Simulation summary

When the (211) surface plane of In2 S2 Te1 (#109) is calculated with r2SCAN+rVV10 (remark: may be polar), the surface energy σ is 0.55 J/m2.

When the (111) surface plane of B1 Co8 (#225) is calculated with r²SCAN, the surface energy σ is 2.35 J/m2.

When Cd3 S2 Se1 (#164) is calculated with G0W0 with spin-orbit coupling, the theoretical energy gap is 0.76 eV.

When the (111) surface of Ce3HfO8 (Pm-3m) is calculated with r²SCAN, the surface energy σ is 0.83 J/m2.

We ran r²SCAN on Ge7 Ir3 (#229) and found that its ΔEf is -0.23 eV atom⁻¹.

When Au1 Hf1 O5 Ti1 (#60) is calculated with HSE, the atomic volume is 12.7 Å3/atom.

We ran r2SCAN+rVV10 on Pb3 S4 Zn2 (#166) and found that its atomic volume is 23.7 Å3/atom.

We ran r2SCAN+U on Li2CuFeO4 (I-4m2) and found that its magnetic moment is 0.00 μ_B/atom.

When the (210) surface plane of Ag1 Cs3 O1 (#221) is calculated with r²SCAN (remark: perhaps lowered by a distortion), the surface energy σ is 0.13 J/m2.

We ran r2SCAN+U on K1 O9 Os1 Sr2 Ti2 (#11) and found that its bulk elastic modulus is 187 GPa.

When Ge1 O2 (#205) is calculated with DD-RSH-CAM with spin-orbit coupling, the theoretical energy gap is 3.87 eV. Experiment gives Ge1 O2 (rutile, P42/mnm) a band gap of 4.68 eV.

We ran HSE on ThVO3N (C2/m) and found that its theoretical energy gap is 3.72 eV.